{"formula": "β-gallium oxide", "sg": "C2/m", "case": "S_O–S_O complex, charge +1, spin 1/2, on the O site with 3 Ga at a mean 1.91 Å and the O site with 3 Ga at a mean 1.91 Å, about Ci symmetry, nucleus: Ga with 5 O at 1.91 to 2.12 Å and 1 S at 2.31 Å, 2.31 Å from the atom with the most spin, mean of 2 alike", "xc": "PBEsol on HSE06 geometries", "remark": "this charge is never the stable one", "⁶⁹Ga quadrupolar coupling constant CQ [MHz]": -12.1, "net spin within the atom's Voronoi cell [electrons]": 0.000}
{"formula": "non-crystalline SiO2 with 4.1 F atoms per square nanometre", "case": "ligand transfer F* + HBr → Br* + HF, which hands Br to a top Si atom (originally bonded to 3 O and 1 F), in-plane supercell area: 1.45 nm2", "xc": "ωB97M-V//r2SCAN+rVV10", "remark": "r2SCAN+rVV10 missed its lab check on barriers; one patch of a glass that a learned potential made; the surface is metastable, as it has a lower form", "barrier height measured from the adsorbed state [eV]": 2.05, "saddle-point energy relative to the separated reactants [eV]": 1.70, "reverse barrier height referenced to the adsorbed products [eV]": 1.25, "Ea,overall (largest rise from any state to a later one, incl. desorption) [eV]": 2.05}
{"formula": "magnesium oxide", "case": "N_O–v_Mg complex, charge -1, spin 1, about C2v symmetry, nucleus: O with 6 Mg at 2.09 to 2.15 Å, 2.97 Å from the atom with the most spin, mean of 4 alike", "xc": "DFT-HSE06", "¹⁷O principal hyperfine coupling constant (smallest in magnitude) [MHz]": 0.00, "principal component of A(¹⁷O) with the second-largest magnitude [MHz]": 0.04, "¹⁷O A-tensor eigenvalue of largest magnitude [MHz]": -7.52, "A_iso^core(¹⁷O) [MHz]": 1.84}
{"formula": "gallium antimonide", "sg": "F-43m", "case": "(111)[11-2] shear at a constant hydrostatic pressure of 4 GPa, other stress components relaxed, stress and strain relative to the hydrostatic state", "xc": "DFT-r2SCAN", "relative volume change at 21% shear strain [%]": -1.1, "relative volume change at 24.5% shear strain [%]": -1.6, "relative volume change at 26.3% shear strain [%]": -2.0, "relative volume change at 28% shear strain [%]": -2.3, "relative volume change at 29.8% shear strain [%]": -2.6, "relative volume change at 31.5% shear strain [%]": -3.0}
{"formula": "Co(0001) (clean surface)", "case": "W atom (in Cl3OW; bonded to O and 3 Cl, and to 3 Co of the surface) of reacted WOCl4 (split into Cl3OW (on Co) and Cl (on Co)), adsorbate coverage of 1.19 per nm²", "xc": "r2SCAN on r2SCAN+rVV10 geometries", "remark": "other products may be lower", "Bader charge on W in the ground state [e]": 1.78, "W Bader charge (core-hole state, incl. hole charge) [e]": 1.36, "adsorbate's uptake of Bader electrons in response to core ionisation (overstates the charge transfer)": 1.18}
{"formula": "β-phase ZrF4(100)", "case": "ligand transfer F* + SiCl4 → Cl* + SiFCl3, which hands Cl to a top Zr atom (originally bonded to 6 F; already with 2 Cl in place of as many F), in-plane supercell area: 1.54 nm2", "xc": "r2SCAN+rVV10", "interatomic Cl-Zr distance in the activated complex (bond made by the reaction) [angstrom]": 2.54, "interatomic Si-F distance in the activated complex (bond made by the reaction) [angstrom]": 1.73, "Si-Cl separation at the saddle point (bond broken in the reaction) [angstrom]": 2.65, "F–Zr distance at the saddle point, shorter of two bonds broken by the reaction [angstrom]": 2.21, "F-Zr distance at the transition state, a bond that the reaction breaks, longer of two [angstrom]": 3.64, "lower bound on the imaginary frequency of the first-order saddle point [1/cm]": 125}
{"formula": "wurtzite AlN", "sg": "P63mc", "case": "vanadium (V, which isn't a vacancy) on Al's site, charge +1, spin 1/2, about Cs symmetry", "xc": "r2SCAN on HSE06 geometries", "remark": "sensitive to the k-mesh", "total spin population on the Al atoms [electrons]": 0.04, "total spin population on the N atoms [electrons]": 0.01, "total spin population on the V atoms [electrons]": 0.95}
{"formula": "amorphous indium gallium oxide with an atomic In:Ga ratio of 1:1", "case": "O atom (bonded to 2 In and 1 Ga; 3.64 Å from the defect) at interstitial H (charge +1; as a hydroxyl; nearest metals Ga at 2.4 Å, Ga at 2.5 Å, In at 2.6 Å, In at 2.6 Å and In at 2.7 Å)", "xc": "HSE06 on r2SCAN geometries", "remark": "such values missed their lab check; a learned potential made the glass; the sign means little, as η is near 1", "¹⁷O quadrupolar coupling constant C_Q [MHz]": 3.98}
{"formula": "amorphous oxide with a metal composition of In:Ga:Zn = 2:1:1", "case": "O atom (bonded to 3 In and 1 Ga; to 2 In and 1 Ga without the defect; 3.04 Å from the defect) at an O vacancy with one H 3.4 Å away (charge -1; as H on metal; the missing O was bonded to 3 In and 1 Zn; the metals nearest to the vacant site are Ga at 1.6 Å, In at 1.7 Å, In at 2.4 Å, Zn at 3.0 Å and In at 3.6 Å)", "xc": "DFT-r2SCAN", "remark": "such values missed their lab check; a learned potential made the glass; metals trap two of the electrons, and in HSE06 such forms are almost never as stable as charge +1", "¹⁷O quadrupolar coupling constant C_Q [MHz]": 4.09, "quadrupolar asymmetry parameter ηQ": 0.70}
{"formula": "amorphous indium gallium oxide with an atomic In:Ga ratio of 2:1", "case": "In atom (bonded to 4 O and 1 H; to 6 O without the defect; 1.93 Å from the defect) at interstitial H (charge -1; as H on metal; nearest metals In at 1.8 Å, In at 1.9 Å, In at 2.9 Å, In at 3.0 Å and Ga at 3.7 Å)", "xc": "DFT-r2SCAN", "remark": "not checked against measurements; a learned potential made the glass; usually not the lowest form at this charge; without the cell's charged background, about 0.2 eV higher per unit of positive charge; with the core hole its sign may differ", "initial-state In 1s core-level shift (CLS) from the mean In binding energy in the defect-free film [eV]": 0.44, "In 1s binding energy shift without final-state effects, relative to the same atom in the absence of the defect [eV]": -0.18}
{"formula": "phosphorus substituted on a Si site at the CSL interface between C54-type TiSi2(001) and bcc Ta(110)", "case": "most stable site, one solute atom per 1.18 nm², matched at 6:15 surface cells, rotated by 10.7°, Ta strained by 1.6% and 0.2%, with a the shortest axis and c the longest", "xc": "DFT-r2SCAN", "remark": "an idealized interface, with no sites tried inside the Ta", "d_min(P-Ti) at the P solute [angstrom]": 2.52, "d_min(P-Ta) at the P solute [angstrom]": 2.55, "d_min(P-Si) at the P solute [angstrom]": 3.19, "Bader partial charge of the P impurity atom [e]": -1.39, "Voronoi volume of the P solute [Å^3]": 16.5}
{"formula": "ordered Hf0.5Zr0.5O2", "sg": "Pc", "case": "Ga_Hf–W_Hf complex, polar orthorhombic phase, Hf and Zr in alternate (001) planes, charge 0, spin 1/2, about C1 symmetry, nucleus: Ga with 6 O at 1.93 to 2.25 Å, part of the defect, 3.71 Å from the atom with the most spin", "xc": "r2SCAN on HSE06 geometries", "remark": "the isotropic part lacks core polarization; in a test radical the isotropic part was over 25% off the all-electron value", "A_iso(⁶⁹Ga) [MHz]": -0.95, "Ga-69 dipolar hyperfine constant A_dip (A∥ = A_iso + 2A_dip) [MHz]": 0.31}
{"formula": "aqueous-phase hydrolysis of the Si-N linkage by water in the SiF3-N(CH3)SiH3 cluster representing SiCN", "case": "3 additional explicit water molecules, pure water, associative mechanism", "xc": "ωB97M-V/SMD//B3LYP-D4", "remark": "this method missed its lab check; ωB97M-V's Si-N barriers are far below those from measured etch rates", "gas-phase ΔEel part of the activation Gibbs energy at 25 °C [kJ/mol]": 101.5, "implicit solvation contribution to the free energy barrier at 25 °C [kJ/mol]": -111.9, "ΔZPE term of the free-energy barrier ΔG‡ at 25 °C [kJ/mol]": 6.1, "thermal enthalpy term in the activation free energy at 25 °C [kJ/mol]": -1.1, "−TΔS contribution to ΔG‡ at 25 °C [kJ/mol]": 46.3}
{"formula": "4H-silicon carbide", "sg": "P63mc", "case": "scandium atom occupying a silicon lattice site next to a vanadium atom occupying a silicon lattice site, 4H polytype, charge -1, spin 1/2, on the quasi-cubic site of Si and the quasi-cubic site of Si, about C1 symmetry, nucleus: Si with 4 C at 1.83 to 1.91 Å, 3.09 Å from the atom with the most spin", "xc": "r2SCAN on HSE06 geometries", "net spin within the atom's Voronoi cell [electrons]": 0.008}
{"formula": "amorphous oxide with a metal composition of In:Ga:Zn = 3:2:1", "case": "O atom (bonded to 4 In; 3.24 Å from the defect) at an O vacancy holding one H (charge -1; as H on metal; the missing O was bonded to 3 In; nearest metals In at 1.9 Å, In at 2.0 Å, In at 2.4 Å, In at 3.0 Å and Ga at 3.5 Å)", "xc": "HSE06 on r2SCAN geometries", "remark": "such values missed their lab check; a learned potential made the glass; metals trap two of the electrons, and in HSE06 such forms are almost never as stable as charge +1", "¹⁷O quadrupolar coupling constant C_Q [MHz]": 1.84}
{"formula": "reaction MoO2(acac)2* + H* → MoO2(acac)* + Hacac* on Mo(321)", "case": "Hacac: acetylacetone (enol), acac: acetylacetonate", "xc": "r2SCAN+rVV10//rev-vdW-DF2", "remark": "the same calculation in rev-vdW-DF2 missed its lab check; a lower path, on which other bonds change too, may exist; the barrier may be far too high, as the path may not begin at the reactant's lowest pose; only an estimate, as no saddle converged", "Ea relative to separately adsorbed reactants [eV]": 2.24}